With HSE06//r2SCAN+rVV10, we obtain for tetragonal SrTiO3(001) (TiO2 termination), clean at the outset, after O→Cl exchange of 0.8 O per nm² with 2 Cl per O removed (surface area of 1.21 nm² per cell) a ΔE_vac vs. the unmodified surface (referenced to the potential deep in the slab) of 0.84 eV.

Calculations on a substrate-free film of 6 cation layers cut parallel to (0001) from a wurtzite-type AlN crystal (P63mc) (2×2 surface unit cell (33 Å²) with 1 each of NH2⁻ and H⁺ adsorbed on the positive and negative sides, respectively) with r2SCAN on r2SCAN+rVV10 geometries (remark: not checked against measurements; unsure, as the film's gap is nearly or fully closed in r2SCAN+rVV10; without spin, though a triplet is lower in r2SCAN+rVV10; it may have no barrier to the lower form; sensitive to the arrangement of H; only metastable) yield a vacuum level difference between the polar faces (positive minus negative) of -3.03 eV.

With r2SCAN with half a core hole, we obtain for an O atom (neighbours Ga at 1.83 Å (which has 4 O), Zn at 1.88 Å (3 O), Zn at 1.90 Å (3 O); 3.28 Å from the defect) at an O vacancy (charge 0; the missing O was bonded to 1 In and 2 Zn; nearest metals In at 1.7 Å, Zn at 1.7 Å, Zn at 2.9 Å, Ga at 3.1 Å and Ga at 3.3 Å) in amorphous InGaZnO4 with a low mass density of 5.24 g cm⁻³ (broadening = 1 eV, energy calibrated to expt. ZnO peak) (remark: such values missed their lab check; a learned potential made the glass) an O K-edge absorption threshold (taken at a cross-section of 0.25 Mb) of 532.61 eV, an O K-edge XAS centroid (528–548 eV) of 538.95 eV, a location of the 1st of 3 maxima in the O K-edge absorption cross-section of 534.5 eV, a hν at the 2nd of 3 O K-edge absorption maxima of 536.7 eV and a hν at O K-edge XAS peak 3 of 3 of 539.3 eV.

Calculations on the Fe_Ga-Mg_Ga associate in beta-gallium oxide (charge 0, spin 2, on the Ga site with 6 O at a mean 2.00 Å and the Ga site with 6 O at a mean 2.00 Å, about C1 symmetry, nucleus: O with 2 Ga at 1.83 to 1.84 Å and 1 Fe at 1.97 Å, 1.97 Å from the atom with the most spin) with r2SCAN on HSE06 geometries (remark: in a test radical the isotropic part was over 25% off the all-electron value) yield an isotropic hyperfine interaction with the oxygen-17 nucleus of -26.8 MHz and an anisotropic part b of the ¹⁷O hyperfine interaction (A∥ = a_iso + 2b) of -2.86 MHz.

Calculations on nitrogen substituting for oxygen together with added hydrogen near the amorphous Al2O3/amorphous InGaZnO4 interface (distance from interface 2 into the amorphous InGaZnO4: 0.6 Å) with HISS (remark: one site in one model; includes a wider rearrangement of the stack; an unsure charge correction; its depth differs with its charge; the passivant doesn't stay bonded at the defect; not checked against measurements) yield an energy released on binding a free H atom, with the defect in charge state +5 both before and after of 3.35 eV, an energy released on binding a free H atom, with the defect in charge state +4 both before and after of 3.74 eV, an E_bind of H (isolated-atom reference, positive = stable against loss of the atom), E_F at the amorphous InGaZnO4 VBM of 5.74 eV and a binding energy E_b referenced to an isolated H atom, positive for a bound state, for the Fermi level at the middle of the amorphous InGaZnO4 band gap of 3.97 eV.

With HISS, we obtain for a vacant oxygen site near the boundary between (001)-oriented SnO and its amorphous Al2O3 overlayer (1.7 Å into the amorphous Al2O3 from interface 1, total charge 0, reaction: the O vacancy + H2 → 2 H on its cations) (remark: one path at one site in one model; not checked against measurements) an activation energy of the forward reaction of 0.98 eV, a reverse reaction barrier of 1.88 eV and an E_FS − E_IS of -0.91 eV.

Calculations on an O atom (neighbours Zn at 1.96 Å (which has 4 O), In at 2.11 Å (5 O), In at 2.23 Å (6 O), In at 2.46 Å (5 O); 2.14 Å from the defect) at an O vacancy (charge +2; the missing O was bonded to 2 In and 1 Ga; nearest metals In at 1.7 Å, Ga at 2.1 Å, In at 2.5 Å, Ga at 2.8 Å and Zn at 3.0 Å) in amorphous oxide with a metal composition of In:Ga:Zn = 2:3:1 with r2SCAN with half a core hole (remark: such values missed their lab check; a learned potential made the glass; includes a lasting rearrangement of the glass) yield an E_onset(with defect) − E_onset(without defect) for the same atom's O K-edge absorption of -0.10 eV and an E_centroid(with defect) − E_centroid(without defect) for the same atom's O K-edge absorption of -0.53 eV.

Calculations on an O atom (neighbours Zn at 1.99 Å (which has 4 O), Zn at 2.01 Å (4 O), In at 2.13 Å (6 O), In at 2.24 Å (5 O); 3.48 Å from the defect) at an O vacancy with one H 2.1 Å away (charge 0; as H on metal; the missing O was bonded to 2 In, 1 Ga and 1 Zn; the metals nearest to the vacant site are In at 1.7 Å, In at 1.8 Å, Ga at 2.5 Å, Zn at 2.6 Å and Zn at 3.2 Å) in amorphous In-Ga-Zn oxide (In:Ga:Zn = 2:1:3) with r2SCAN (remark: a learned potential made the glass; this form is never the stable one in HSE06) yield a s-projected atomic spin population (PAW sphere) of 0.003 electrons and a l = 1 projected spin population in the atom's PAW augmentation sphere of 0.049 electrons.

With LAK on r2SCAN geometries, we obtain for an H on metal at an O vacancy holding one H (charge -1; with two electrons trapped on metals) in amorphous oxide with a metal composition of In:Ga:Zn = 1:2:1 (remark: such values missed their lab check, which had only other elements; a learned potential made the glass; some sites may ionize in a larger cell; some sites aren't minima in HSE06; some sites include a lasting rearrangement of the glass; most sites are probably less stable than at charge +1) a site-averaged ²H NMR quadrupolar coupling magnitude C_Q (28 sites) of 0.071 MHz, a lowest absolute value of C_Q(²H) across 28 sites of 0.030 MHz, a ²H nuclear quadrupole coupling constant C_Q (absolute value, maximum over 28 sites) of 0.092 MHz, a SD (1σ) of abs(C_Q) for ²H over 28 sites of 0.016 MHz, a magnitude of the ²H quadrupole coupling constant C_Q (e²qQ/h), mean of 4 sites bonded to 1 Ga of 0.081 MHz and a magnitude of the ²H quadrupole coupling constant C_Q (e²qQ/h), mean of 5 sites bonded to 2 Ga of 0.081 MHz.

With HSE06 on r2SCAN geometries, we obtain for an O atom (neighbours Ga at 1.88 Å (which has 3 O), Ga at 1.91 Å (4 O), Ga at 2.04 Å (4 O); 2.8 Å from the defect) at an O vacancy holding one H (charge 0; as H on metal; the missing O was bonded to 2 Ga and 1 Zn; nearest metals Ga at 1.8 Å, Zn at 2.0 Å, Ga at 2.2 Å, Ga at 2.6 Å and Ga at 2.8 Å) in amorphous Ga-Zn-O with Ga:Zn = 5:1 (remark: a learned potential made the glass; it may ionize in a larger cell; this form is never the stable one in HSE06) a s-projected atomic spin population (PAW sphere) of 0.015 electrons and a l = 1 projected spin population in the atom's PAW augmentation sphere of 0.065 electrons.

With PBEsol ΔSCF on r2SCAN+rVV10 geometries, we obtain for a surface Hf atom (bonded to 6 O, and to Cl of the adsorbate; 1.1 Å below the adsorbate-free surface's top heavy atom) beside intact adsorbed MoO2Cl2 on hydroxylated (001) face of monoclinic-phase HfO2 bearing 7.6 bridging OH groups per square nanometer (adsorbate coverage of 0.95 per nm²) (remark: its lab check passed, but had no case like this; less sure for a transition metal in a compound) a ΔE_B(Hf 4f7/2) relative to the substrate line of -0.06 eV.

Calculations on a C atom (in C12H33HfN4; bonded to 3 H and N; 2.3 Å above the adsorbate-free surface's top heavy atom; one of 2 alike) of reacted Hf(NEtMe)4 (turned into C12H33HfN4 (with H from the slab, on O)) on α-quartz SiO2(0001) with a geminal silanol surface concentration of 9.7 × 10¹⁴ cm⁻² (adsorbate coverage of 0.70 per nm²) with HSE06 ΔSCF on r2SCAN+rVV10 geometries (remark: not checked against measurements; other products may be lower) yield a C 1s binding-energy shift relative to gas-phase Hf(NEtMe)4 (C bonded to 3 H and N), averaged over 4 atoms of this kind of 0.04 eV.

Calculations on an O atom (in C5H7O2; bonded to C, and to 3 W of the surface) of the adsorbed product of the step Cu(acac)2 → Cu(acac)* + acac* on pristine tungsten (110) substrate (adsorbate coverage of 0.88 per nm²) with r2SCAN on r2SCAN+rVV10 geometries (remark: the product may have lower forms) yield a Bader charge on O in the ground state of -1.17 e, a final-state Bader charge of O, including the core-hole charge of -0.77 e and a Bader electrons gained by the adsorbate upon core-hole creation (overestimates the charge transfer) of 0.75.

Calculations on a bilayer of GaSe-type GaInS2 (S-Ga-In-S from the bottom) on HfSe2 in AbC AbbA stacking (stacking order: bottom → top, anions: uppercase, in-plane lattices: strained to match) with rev-vdW-DF2 with spin-orbit coupling (remark: not checked against measurements) yield a valence band edge E_v at the zone centre relative to the vacuum above the top surface of -5.827 eV, a projected weight of the highest-energy valence band state on layer 1 from the bottom of 100 %, a projected weight of the highest-energy valence band state on layer 2 from the bottom of 0.00 %, a vacuum-aligned CBM at M (top-side vacuum reference) of -5.530 eV, a layer-projected weight of the conduction band minimum (CBM) on layer 1 from the bottom of 98 % and a layer-projected weight of the conduction band minimum (CBM) on layer 2 from the bottom of 2 %.

Calculations on a freestanding (100) thin film (t = 0.67 nm) of NbP (niobium phosphide) [I41md] (4 atomic layers thick, top surface covered by an ordered nitrogen overlayer at 2.6 atoms nm⁻², T = 300 K, current ∥ [001]) with r2SCAN (remark: not checked against measurements; magnetic here, unlike the bulk, perhaps spuriously; functionals differ widely on its moments) yield a width-normalized ballistic conductance of 1.99 G₀/nm, a ballistic conductance normalised to cross-sectional area of 0.230 ×10¹⁵ S/m², a ballistic conductance per unit area normalised by its bulk value of 9.08, a conductivity normalised by its bulk value at the same constant τ of 5.77, a majority-spin fraction of the ballistic conductance of 53 % and a G_bal/G_bal,clean along the same crystal direction of 0.832.

Calculations on the v_O-v_O associate in ZrSiO4 (zirconium silicate) [I41/amd] (charge -3, spin 1/2, about C1 symmetry, nucleus: Zr with 6 O at 2.20 to 2.68 Å and 1 Zr at 3.09 Å, with the most spin) with HSE06 (remark: hardly checked against measurements for such a metal; much of the isotropic part may be the PAW potential's error; the isotropic part is numerically unsure by about 3 MHz; the orbital term is left out, and may be large; the isotropic part lacks core polarization) yield an isotropic component of the ⁹¹Zr hyperfine tensor of 76.4 MHz.